## one Sr adatom on free-standing monolayer h-BN with a tetravacancy (one N and its three neighbours removed) with O substituted at all 6 rim sites, adsorbed state, relaxed
r2SCAN+rVV10 results
q_Bader(Sr): 0.81 e
atomic moment of strontium by Hirshfeld analysis: 0.00 μB
net spin moment: 0 μB
d_min(Sr–O): 2.56 Å
d_min(Sr–B): 2.98 Å